Simulation summary

HSE06 predicts that O-deficient site (V_O) with added N close to the a-Al₂O₃/a-InGaZn₄O₇ interface (0.2 Å into the a-Al₂O₃ from interface 1) (remark: one site in one model; this method missed its lab check) has a thermodynamic transition level ε(+1/-1) relative to the valence band maximum of amorphous InGaZn₄O₇ of 1.25 eV.

HSE06 gives N substituting for O, with H added, near the a-HfO₂/a-InGaZn₄O₇ interface (0.5 Å into the a-InGaZn₄O₇ from interface 1) (remark: one site in one model; the glass itself may hold the carrier; the passivant doesn't stay bonded at the defect; its depth differs with its charge; this method missed its lab check) a thermodynamic transition level ε(+3/+2) relative to the valence band maximum of amorphous InGaZn₄O₇ of 1.62 eV, a thermodynamic transition level ε(+3/0) relative to the valence band maximum of amorphous InGaZn₄O₇ of 1.66 eV and a thermodynamic transition level ε(+2/0) relative to the valence band maximum of amorphous InGaZn₄O₇ of 1.68 eV.